Calculations on RbV5S8 (space group Cm, No. 8) with r²SCAN yield a rubidium 4p occupation number per atom of 6.0, a centre of gravity of the occupied Rb 4p states with respect to the top of the valence band of -11.35 eV, a vanadium 3d occupation number per atom of 3.7, a centre of gravity of the occupied V 3d states with respect to the top of the valence band of -2.26 eV, a sulfur 3p occupation number per atom of 4.7 and a centre of gravity of the occupied S 3p states with respect to the top of the valence band of -3.64 eV.
With r²SCAN, we obtain for HfIr2 (space group C2/m, No. 12) a hafnium 5d occupation number per atom of 3.0, a centroid of the occupied Hf 5d PDOS (EF = 0) of -3.30 eV, an iridium 5d occupation number per atom of 7.9 and a centroid of the occupied Ir 5d PDOS (EF = 0) of -3.11 eV.
Calculations on Tl3Se2F (space group C2/c, No. 15) with r²SCAN+rVV10 yield a thallium 6s occupation number per atom of 1.6, a centre of gravity of the occupied Tl 6s states with respect to the top of the valence band of -4.66 eV, a thallium 6p occupation number per atom of 0.9, a centre of gravity of the occupied Tl 6p states with respect to the top of the valence band of -3.15 eV, a selenium 4p occupation number per atom of 4.4 and a centre of gravity of the occupied Se 4p states with respect to the top of the valence band of -1.85 eV.
With r²SCAN, we obtain for Y3Ag2Ge4 (space group C2/m, No. 12) an yttrium 4d occupation number per atom of 2.1, a centroid of the occupied Y 4d PDOS (EF = 0) of -2.57 eV, a silver 4d occupation number per atom of 9.7, a centroid of the occupied Ag 4d PDOS (EF = 0) of -5.86 eV, a germanium 4s occupation number per atom of 1.4 and a centroid of the occupied Ge 4s PDOS (EF = 0) of -9.15 eV.
Calculations on TiPdPtCu (space group F-43m, No. 216) with r²SCAN yield a titanium 3d occupation number per atom of 2.7, a centroid of the occupied Ti 3d PDOS (EF = 0) of -2.83 eV, a palladium 4d occupation number per atom of 9.3, a centroid of the occupied Pd 4d PDOS (EF = 0) of -3.70 eV, a platinum 5d occupation number per atom of 9.0 and a centroid of the occupied Pt 5d PDOS (EF = 0) of -4.01 eV.
With r²SCAN, we obtain for ZrAu3Al2 (space group P63/mmc) a zirconium 4d occupation number per atom of 3.2, a centroid of the occupied Zr 4d PDOS (EF = 0) of -2.53 eV, a gold 5d occupation number per atom of 9.6, a centroid of the occupied Au 5d PDOS (EF = 0) of -5.77 eV, an aluminum 3p occupation number per atom of 2.5 and a centroid of the occupied Al 3p PDOS (EF = 0) of -4.16 eV.
With r²SCAN, we obtain for NiCr3S6 (space group R-3) a nickel 3d occupation number per atom of 8.5, a centroid of the occupied Ni 3d PDOS (EF = 0) of -2.31 eV, a chromium 3d occupation number per atom of 4.8, a centroid of the occupied Cr 3d PDOS (EF = 0) of -2.16 eV, a sulfur 3p occupation number per atom of 4.6 and a centroid of the occupied S 3p PDOS (EF = 0) of -3.08 eV.
With r²SCAN, we obtain for La3Ni4Ga7 (space group C2/m, No. 12) a gallium 4s occupation number per atom of 1.1, a centroid of the occupied Ga 4s PDOS (EF = 0) of -6.37 eV, a gallium 4p occupation number per atom of 2.1 and a centroid of the occupied Ga 4p PDOS (EF = 0) of -3.00 eV.
With r²SCAN, we obtain for Ca2Pt4AgSn3 (space group P-4m2) a platinum 5d occupation number per atom of 9.2, a centroid of the occupied Pt 5d PDOS (EF = 0) of -3.43 eV, a silver 4d occupation number per atom of 9.8, a centroid of the occupied Ag 4d PDOS (EF = 0) of -4.93 eV, a tin 5s occupation number per atom of 1.5 and a centroid of the occupied Sn 5s PDOS (EF = 0) of -8.01 eV.
With r²SCAN, we obtain for Cu2MgSnSe4 (space group I-42m) a copper 3d occupation number per atom of 9.8, a centre of gravity of the occupied Cu 3d states with respect to the top of the valence band of -1.76 eV, a tin 5s occupation number per atom of 1.3, a centre of gravity of the occupied Sn 5s states with respect to the top of the valence band of -8.57 eV, a tin 5p occupation number per atom of 2.0 and a selenium 4p occupation number per atom of 4.8.
Calculations on Cs3YAc2O6 (space group C2/m, No. 12) with r²SCAN yield a cesium 5p occupation number per atom of 5.9, a centre of gravity of the occupied Cs 5p states with respect to the top of the valence band of -8.09 eV, an yttrium 4d occupation number per atom of 1.2, a centre of gravity of the occupied Y 4d states with respect to the top of the valence band of -1.42 eV, an actinium 6d occupation number per atom of 1.2 and a centre of gravity of the occupied Ac 6d states with respect to the top of the valence band of -1.54 eV.
With r²SCAN, we obtain for Ti8GaSb2 (space group C2/m, No. 12) a titanium 3d occupation number per atom of 3.0, a centroid of the occupied Ti 3d PDOS (EF = 0) of -1.35 eV, a gallium 4s occupation number per atom of 1.2, a centroid of the occupied Ga 4s PDOS (EF = 0) of -6.96 eV, a gallium 4p occupation number per atom of 2.8 and a centroid of the occupied Ga 4p PDOS (EF = 0) of -2.52 eV.
With r²SCAN+U, we obtain for RbCrMo2O8 (space group P-3m1, No. 164) a rubidium 4p occupation number per atom of 6.0, a centre of gravity of the occupied Rb 4p states with respect to the top of the valence band of -8.87 eV, a chromium 3d occupation number per atom of 4.0, a centre of gravity of the occupied Cr 3d states with respect to the top of the valence band of -2.20 eV, a molybdenum 4d occupation number per atom of 3.4 and a centre of gravity of the occupied Mo 4d states with respect to the top of the valence band of -4.43 eV.
With r²SCAN, we obtain for La4Al2O9 (space group P21/c, No. 14) an oxygen 2p occupation number per atom of 4.9 and a centre of gravity of the occupied O 2p states with respect to the top of the valence band of -1.33 eV.
With r²SCAN, we obtain for Sc3Hf2Zr (space group P21/m, No. 11) a scandium 3d occupation number per atom of 1.8, a centroid of the occupied Sc 3d PDOS (EF = 0) of -0.94 eV, a hafnium 5d occupation number per atom of 3.1, a centroid of the occupied Hf 5d PDOS (EF = 0) of -1.18 eV, a zirconium 4d occupation number per atom of 3.2 and a centroid of the occupied Zr 4d PDOS (EF = 0) of -1.18 eV.
Calculations on RhSeF (space group P3m1, No. 156) with r²SCAN+rVV10 yield a rhodium 4d occupation number per atom of 7.8, a centre of gravity of the occupied Rh 4d states with respect to the top of the valence band of -2.19 eV, a selenium 4p occupation number per atom of 3.9, a centre of gravity of the occupied Se 4p states with respect to the top of the valence band of -3.77 eV, a fluorine 2p occupation number per atom of 5.6 and a centre of gravity of the occupied F 2p states with respect to the top of the valence band of -4.85 eV.